{"compound": "Bi3SbS2Se4", "space_group": "Pm", "method": "rVV10", "K_0 [GPa]": 38}
{"compound": "Zr3AlO", "space_group": "Cmcm", "method": "r2SCAN", "K_0 [GPa]": 146}
{"compound": "Zr4N5", "space_group": "I4/m, No. 87", "method": "MACE-MPA-0 (machine-learned potential)", "K_0 [GPa]": 182}
{"compound": "MnFe7B8", "space_group": "Cm, No. 8", "method": "PET-OMat-S (machine-learned potential)", "K_0 [GPa]": 248}
{"compound": "Ni3PdCu", "space_group": "Cmcm", "method": "EAM (force field)", "K_0 [GPa]": 140}
{"compound": "Co2RhNiAgAl5", "space_group": "Amm2", "method": "MACE-MPA-0 (machine-learned potential)", "K_0 [GPa]": 165}
{"compound": "MgCd2STe2", "space_group": "Cm, No. 8", "method": "PET-MAD-S 1.6 (machine-learned potential)", "K_0 [GPa]": 43}
{"compound": "CaPdAs2", "space_group": "Cmcm, No. 63", "method": "PBEsol", "K_0 [GPa]": 82}
{"compound": "NbCoSi", "space_group": "F-43m, No. 216", "method": "PBEsol", "K_0 [GPa]": 210}
{"compound": "Hf4ZrS5Se5", "space_group": "Cm, No. 8", "method": "rVV10", "K_0 [GPa]": 37}
{"compound": "CaLaYAg", "space_group": "P4mm, No. 99", "method": "PBEsol", "K_0 [GPa]": 34}
{"compound": "Ca3PbAg4Bi4", "space_group": "Cm, No. 8", "method": "MACE-MPA-0 (machine-learned potential)", "K_0 [GPa]": 38}
{"compound": "MnAlSi", "space_group": "I4mm, No. 107", "method": "PET-OMat-S (machine-learned potential)", "K_0 [GPa]": 179}
{"compound": "LaYNi4Sn2", "space_group": "P-6m2, No. 187", "method": "PBEsol", "K_0 [GPa]": 93}
{"compound": "Ta3Mo3CN5", "space_group": "P2", "method": "PBEsol", "K_0 [GPa]": 366}
{"compound": "Zr4CoAg", "space_group": "P4/mmm, No. 123", "method": "PET-OMat-S (machine-learned potential)", "K_0 [GPa]": 101}